Computed values

Crystal	Theory	Remark	Adsorption energy relative to the free atom (negative = bound) [eV]
single Cu adatom on the W_0.75Co_0.25 top layer of W(110)	r²SCAN+rVV10	this method missed its lab check on metal adatoms; the added element's arrangement is assumed	-4.053
single Mo adatom on the Cu_0.75Au_0.25 top layer of Cu(100)	r²SCAN+rVV10	this method missed its lab check on metal adatoms; the adatom is metastable, as it's lower once it enters or rearranges the surface; the added element's arrangement is assumed	-2.634
Ru adatom (single) on Ru(0001), top layer Ru_3Si in composition	RPBE	the same calculation in r2SCAN+rVV10 missed its lab check on metal adatoms; the added element's arrangement is assumed	-5.023
a single Al adatom on Si(111), with one Cl on each top Si atom	rev-vdW-DF2	the same calculation in r2SCAN+rVV10 missed its lab check on metal adatoms	-1.700
a single N adatom on Ni(111)	RPBE	not checked against measurements	-4.978
B adatom on Mo(110)	GGA-PBEsol	not checked against measurements	-6.585
a single Ru adatom on one layer of pseudomorphic Ru on Ta(110)	RPBE	the same calculation in r2SCAN+rVV10 missed its lab check on metal adatoms; the adatom is partly embedded, or the surface buckles under it; the clean slab's structure differs between functionals; the added element's arrangement is assumed	-5.441
single Ru atom adsorbed on Rh(111) at a biaxial strain of −1.5%	GGA-PBEsol	the same calculation in r2SCAN+rVV10 missed its lab check on metal adatoms	-5.255